First-principles data

Formula & Symmetry & Functional & Result & experiment \\
\hline
As1 O4 Sb1 & P2$_1$/m & HSE06 & calculated least direct gap 4.91 eV & - \\
lithium silver tantalum oxide (LiAgTa$_2$O$_6$) & R3 & HSE06 & calculated least direct gap 3.90 eV; calculated band gap with spin-orbit coupling 3.81 eV & - \\
zirconium chloride (ZrCl$_4$) & Pca2$_1$ & HSE06+D3 & calculated least direct gap 4.91 eV; density 2.89 g/cm³; energy above competing phases -406 meV/atom & ZrCl4 (monoclinic, P2/c): density 2.8 g/cm³ \\
cadmium beryllium oxide (Cd$_2$BeO$_3$) & Cmc2$_1$ & HSE06 & calculated least direct gap 2.41 eV; density 6.47 g/cm³; energy above competing phases 60 meV/atom & - \\